Formula & Space group & System & Functional & Remark & Conduction-band effective mass [m_e] \\
\hline
ZrSn3S8 (zirconium tin sulfide) & R-3m & (0001) in-plane biaxial strain of +0.75% & PBEsol & - & 0.17 \\
HfSi3C4 & P3m1 & at a pressure of 5 GPa & r²SCAN & doubtful & 0.82 \\